{"formula": "cubic Ba4SeO3", "sg": "Pm-3m", "xc": "GGA-PBE", "remark": "doubtful: the cell and its end members may not have kept one structure", "enthalpy of mixing ΔH_mix from the Fm-3m end members BaO and BaSe [meV/atom]": 278.5}